Calculated properties

HSE06-D3//r²SCAN+rVV10 run on HCl on alpha-cristobalite SiO₂(101) bearing 4.9 surface OCH₃ groups per nm², undissociated, 0.61 molecules/nm² (remark: not checked against measurements) finished: adsorption energy (negative if bound) = -0.36 eV
HSE06-D3//r²SCAN+rVV10 run on EtSH adsorbed on aminated monoclinic HfO2(001), with 3.8 bridging NH2 and 3.8 bridging OH per nm², undissociated, 0.95 molecules/nm² (remark: not checked against measurements; the surface is metastable, as it has a lower form) finished: adsorption energy (negative if bound) = -0.78 eV
r²SCAN+rVV10 run on AsH3 adsorbed on hydroxylated α-Al2O3(0001), with 15.3 bridging OH per nm², coverage 0.73 per nm², intact (remark: not checked against measurements) finished: adsorption energy (negative if bound) = -0.31 eV
HSE06-D3//r²SCAN+rVV10 run on N₂O on Si(100)(2×1) with a single OH and a single H on each dimer, the OH groups aligned on one side of the row, undissociated, 0.85 molecules/nm² (remark: not checked against measurements; at best metastable, as a reacted form is lower in r2SCAN+rVV10) finished: adsorption energy (negative if bound) = -0.26 eV
optB88-vdW//rev-vdW-DF2 run on EtCpH adsorbed on Mo(110), EtCpH: 1-ethylcyclopentadiene (remark: the same calculation in rev-vdW-DF2 missed its lab check) finished: adsorption energy (negative if bound) = -2.47 eV, formation energy (against CH4(g) and H2(g)) = 4.61 eV